FeVN$_{2}$ (space group P6$_{3}$/mmc, hexagonal) by r2SCAN -> formation energy -0.7 eV atom⁻¹
Zr$_{3}$Ir (space group Pm-3n, cubic) by r2SCAN -> formation energy -0.5 eV atom⁻¹
BiGa(BO$_{3}$)$_{2}$ (space group R-3, rhombohedral) by r2SCAN -> computed band gap 4.6 eV
Cs4Au3NH2 (space group Amm2) by HSE06 -> computed min. direct gap 1.94 eV